Calculated properties

AgSbS2 (Cmc21) was studied in r2SCAN+rVV10, where its net magnetic moment μ equals 0.00 Bohr magnetons per atom.
NaLiPb2 (R-3m) was studied in r2SCAN+rVV10, where its net magnetic moment μ equals 0.00 Bohr magnetons per atom.
K2Al2As2O7 (No. 164) was studied in r2SCAN+rVV10, where its net magnetic moment μ equals 0.00 Bohr magnetons per atom.
Hg2InSe3I (No. 12) was studied in r2SCAN+rVV10, where its net magnetic moment μ equals 0.00 Bohr magnetons per atom.
LuSbSe (No. 129) was studied in rev-vdW-DF2, where its net magnetic moment μ equals 0.00 Bohr magnetons per atom.
Within r2SCAN+rVV10, cubic Cs2CuSbCl6 is found to have a net magnetic moment μ of 0.00 Bohr magnetons per atom.
KTi3Bi5 (P6/mmm) was studied in r2SCAN+rVV10, where its net magnetic moment μ equals 0.00 Bohr magnetons per atom.
Within r2SCAN+rVV10, InHf2SbTe2 (No. 115) is found to have a net magnetic moment μ of 0.00 Bohr magnetons per atom.